Simulation summary

crystal	space group	system	method	remark	result
elementary step RhO(CH₂CHCH₂)* + * → Rh(CH₂CHCH₂)* + O* on Rh(111)	-	-	RPBE//rev-vdW-DF2	-	activation barrier from the adsorbed reactant 0.09 eV
interstitial H at the (101) twin boundary in MnP-type NiSi	-	0.99 solute atoms per nm²	DFT-r2SCAN	a lower structure may exist	shortest H-Ni distance 1.64 Å; shortest H-Si distance 2.07 Å; Bader charge of the H solute -0.23 e; expansion normal to the boundary, relative to the clean one 0.03 Å
reaction Ti(N(CH3)2)3(Cp)* + H* → Ti(N(CH3)2)2(Cp)* + HN(CH3)2* on Al-terminated Al3Ti(110)	-	-	r2SCAN+rVV10//rev-vdW-DF2	this method puts whole depositions too far uphill; may include the slab's own magnetism	reaction energy (each species adsorbed separately) -1.56 eV
OH- and NH-terminated β-Si₃N₄(0001) (6.0 OH/nm², 6.0 NH/nm²)	-	reaction O-H* + Hf(NMe2)4 → O-Hf(NMe2)3* + HNMe2 (Hf(NMe2)4 = tetrakis(dimethylamido)hafnium) at a full inhibitor layer of bis(dimethylamino)dimethylsilane (bound by SiMe2(NMe2)2 + H* → SiC4H12N* + C2H7N; 2.0 per nm²), less one molecule per cell,, A = 1.50 nm² per cell	HSE06-D3(BJ)//r2SCAN+rVV10	not checked against measurements; the separated products may be too high; the slab has a lower form	reaction energy (from the separated reactants to the separated products) -1.80 eV
an O vacancy near the interface of amorphous Al2O3 on amorphous InGa3Zn2O8	-	4.0 Å into the amorphous Al2O3 from interface 2, at a site bonded to 3 Al	DFT-HSE06	one site in one model	net spin moment (charge state +1) 1 μB; shortest distance across the vacancy, Al-Al (charge state +1) 3.02 Å; largest Hirshfeld spin of one atom, on Al (charge state +1) 0.33 μB
In–N bond rupture by aqueous HF₂⁻ attack on the [In(OH)₃–NH₂]⁻ cluster used to model InN in alkali	-	1 M etchant, 3 more waters treated explicitly, bond from the metal to the incoming group forms first	r2SCAN-D4/SMD//B3LYP-D4	this method missed its lab check; continuum solvation is poor at so high a charge; the metal has fewer neighbors than in many solids, so may react far more easily than its film; the metal may hold too few waters; ωB97M-V's barriers on metals are below measured ones	Gibbs energy barrier at 25 °C (largest rise from the reactants or any minimum reached first) 29.9 kJ/mol; log10 of the Eyring rate per bond in s⁻¹ (25 °C, 1 mol/L of etchant) 7.5
glassy ZrF₄	-	reaction Zr(CH3)2* + 2 F* → Zr vacancy + ZrF2(CH3)2(g) at a top Zr atom (originally bonded to 6 F), surface area of 1.39 nm² per cell	rev-vdW-DF2//r2SCAN+rVV10	not checked against measurements; one site of one small amorphous model	desorption energy of the etch product 2.35 eV
free-standing (111) slab of cubic (Fm-3m) ZrO₂ with 4 cation layers	-	bare surfaces, constrained to its original symmetry	r2SCAN+rVV10	not checked against measurements; keeps its phase only while its symmetry is held	surface stress along the cell's 7.18 Å edge (positive if tensile) 5.56 N/m; surface stress perpendicular to the cell's 7.18 Å edge (positive if tensile) 5.55 N/m; magnitude of the shear surface stress along the cell's 7.18 Å edge 0.00 N/m
SiO2 on the polar faces of GaN	-	O vacancy (charge 0; 4.4 Å into the amorphous SiO2 from the interface at the Ga face (0001) of GaN; nearest its centre are Si at 1.4 Å, Si at 1.4 Å and O at 2.3 Å) in a stack	PBEsol on HSE06 geometries	atoms' shifts narrowly missed their lab check; one small model of the interface	initial-state Si 2p binding-energy shift caused by the defect (one atom 3.5 Å from the defect's centre) 0.04 eV; initial-state O 1s binding-energy shift caused by the defect (one atom 3.5 Å from the defect's centre) 0.01 eV; initial-state O 1s binding-energy shift caused by the defect (one atom 3.6 Å from the defect's centre) 0.03 eV; initial-state Si 2p binding-energy shift caused by the defect (one atom 3.7 Å from the defect's centre) -0.03 eV; initial-state Si 2p binding-energy shift caused by the defect (one atom 3.8 Å from the defect's centre, the lower in value of 2 sorts there) 0.00 eV; initial-state Si 2p binding-energy shift caused by the defect (one atom 3.8 Å from the defect's centre, the higher in value of 2 sorts there) 0.07 eV
elementary step AlH₂Cl* + * → AlHCl* + H* on Ir(111)	-	-	optB88-vdW//rev-vdW-DF2	this method puts whole depositions too far uphill; a bond is so stretched that an adsorbate may be little more than its pieces	reaction energy (each species adsorbed separately) 0.04 eV
breakup of surface-bound SiCl₂N(CH₃)₂ into surface-bound SiClN(CH₃)₂ and Cl fragments on (021)-oriented, Si-terminated C49 TiSi₂ (crystal axes chosen so that a < c < b)	-	-	harmonic transition-state theory on r2SCAN+rVV10//rev-vdW-DF2	the same calculation in rev-vdW-DF2 missed its lab check on barriers; the barrier may be too low, as DFT didn't follow the whole path	log10 of the forward rate constant in s⁻¹ (200 °C) 11.4; log10 of the forward rate constant in s⁻¹ (300 °C) 11.5; log10 of the forward rate constant in s⁻¹ (400 °C) 11.7; log10 of the backward rate constant in s⁻¹ (300 °C, per site at unit coverages) 4.7
TaN	P-6m2	randomly placed Cl atoms on N sites, 5.9 per 100 lattice sites, or 12% of the N sites	LDA on PBEsol geometries	-	density of states at the Fermi level 0.27 states/(eV atom)
an N dangling bond (backed by two Ga and one Al) near the interface of Si3N4 on the polar faces of Al0.25Ga0.75N	-	1.0 Å into the Al0.25Ga0.75N from interface 2, the N face, (000-1), of Al0.25Ga0.75N against Si3N4	DFT-HSE06	one site in one model; the defect moves or rebonds away from this site; this method failed its lab check on Si and SiC	transition level above valence band of Al0.25Ga0.75N (+1/-1) 1.60 eV; transition level below conduction band of Al0.25Ga0.75N (+1/-1) 2.12 eV; transition level above valence band of amorphous Si3N4 (+1/-1) 1.12 eV; transition level below conduction band of amorphous Si3N4 (+1/-1) 3.33 eV
rutile TiO2 with 4 In for Ti and 4 Sb for Ti in 8 formula units	-	lowest arrangement found, stress-free, space group P-421m, the ideal rutile cell's axes a ≤ b, single domain at 0 K and fixed strain	DFT (LDA)	the same calculation in r2SCAN+rVV10 missed its lab check; the gap is narrow, which makes responses unsure; undoped rutile TiO2 comes out much too soft	permittivity between fields of ±1 MV/cm (along b) 14.3; polarization induced by 1 MV/cm (along b) 1.18 μC/cm²; energy density stored at 1 MV/cm (along b) 0.59 J/cm³
tin-doped tetragonal-phase ZrO₂ (P42/nmc), doping level 25% of cation sites	-	fully relaxed Zr₂₄Sn₈O₆₄ supercell, one special quasi-random structure	DFT-r2SCAN	not checked against measurements; the tetragonal cell is distorted, and is tetragonal only on average	shortest edge of the pseudocubic cell 5.081 Å; middle edge of the pseudocubic cell 5.111 Å; longest edge of the pseudocubic cell 5.327 Å
gas-phase reaction Ta(OEt)5 + NH3 → Ta(NH2)(OEt)4 + EtOH	-	-	PBE0-D3(BJ)	not checked against measurements; the saddle lies below the separated products; the barrier from the reactants' complex may be much higher	activation enthalpy at 298 K (one step, from separated reactants) 8.9 kJ/mol; activation entropy at 298 K and 1 bar (one step, from separated reactants) -162 J/(mol K)
InGaZnO₄ in the amorphous phase	-	Ga atom (neighbours O at 1.91, 1.93, 2.05, 2.07 and 2.13 Å; H at 1.62 Å; nearest metal In at 2.97 Å; 1.62 Å from the defect) at an O vacancy holding one H (charge -1; as H on metal; the missing O was bonded to 3 In and 1 Ga; nearest metals In at 1.6 Å, In at 1.8 Å, In at 2.2 Å, Zn at 3.5 Å and Ga at 3.6 Å)	r2SCAN ΔSCF	not checked against measurements; a learned potential made the glass; metals trap two of the electrons, and in HSE06 such forms are almost never as stable as charge +1; without the cell's charged background, about 0.2 eV higher per unit of positive charge	core-level Ga 2p binding-energy shift (relative to its element's mean in the defect-free film) -0.41 eV
Li₂PdSb	F-43m	-	PBEsol + Boltzmann transport with electron-phonon scattering	the same calculation in r2SCAN missed its lab check	phonon-limited resistivity at 295 K 13.1 μΩ cm; electron mean free path at 295 K, as ρλ over the phonon-limited resistivity 8.80 nm
hydroxylated wz-ZnO(0001) with 5.6 bridging OH per nm²	-	reaction O-ZnEt* + O3 → O-Zn(OOOEt)* (oxidant's insertion; following O-H* + ZnEt2 → O-ZnEt* + C2H6; the grafted Zn is bonded to one O and one OH of the surface), A = 1.08 nm² per surface cell	transition-state theory on HSE06-D3(BJ)//r2SCAN+rVV10	not checked against measurements; an electron probably moves on adsorption; its electronic state is in doubt; one determinant describes ozone poorly; the polar slab has an unscreened field; the surface has already gained unpaired spins	log10 of the rate constant of crossing the barrier in s⁻¹ (from the adsorbed state, 100 °C) 11.8
Mo(110)-(2×1) with 0.5 ML of O in threefold hollow sites	-	Al atom (in C4H10Al; bonded to 2 C, and to 2 O of the surface) of reacted AlEt3 (split into C4H10Al (on O) and C2H5 (on Mo)), θ = 0.89 nm⁻²	PBEsol ΔSCF on r2SCAN+rVV10 geometries	not checked against measurements; other products may be lower	core-level Al 2p3/2 binding-energy shift (relative to Al bonded to 3 C in gaseous AlEt3, after adding the adsorbate-free surface's work function) -0.76 eV
WSi₂	I4/mmm	C11b-type, [101] tensile loading, transverse and shear stresses relaxed	DFT-r2SCAN	past the first instability in r2SCAN	shortest W-Si distance (among the unstrained crystal's neighbours, at the highest stress) 2.58 Å; longest W-Si distance (among the unstrained crystal's neighbours, at the highest stress) 3.03 Å; shortest Si-Si distance (among the unstrained crystal's neighbours, at the highest stress) 2.64 Å; longest Si-Si distance (among the unstrained crystal's neighbours, at the highest stress) 2.93 Å
OH⁻ attack on Ge(SiH₃)(OH)₂–H (molecular model of SiGe) in water with rupture of the Ge–H bond	-	associative alternative to the lowest reaction path identified, at 1 M etchant with 3 more explicit waters	PBE0-D3(BJ)/SMD//B3LYP-D4	this method missed its lab check; ωB97M-V's barriers for Ge and SiGe are far above those from measured etch rates	Gibbs energy barrier at 25 °C (largest rise from the reactants or any minimum reached first) 87.7 kJ/mol
[Zr(NCS)(OH)₃(H₂O)₂] in water	-	distorted octahedral, singlet, ligand bound by 1 N; ligand, in any protonation state: thiocyanate	B3LYP-D4/C-PCM with no outer waters	-	highest harmonic wavenumber 3845 cm-1
gas-phase dissociation GaMe2(OCH2CF3)⁺ → GaMe(OCH2CF3) + CH3⁺	-	-	ωB97M-V//ωB97X-D3(BJ)	not checked against measurements	dissociation energy at 0 K 3.90 eV